DFT-PBEsol run on L12 Al3Sc [Pm-3m], Co on Al's site (remark: not checked against measurements) finished: dE_f/dε for uniaxial stress ∥ [100] (ε > 0 in tension, max. over orientations) = 40 meV/%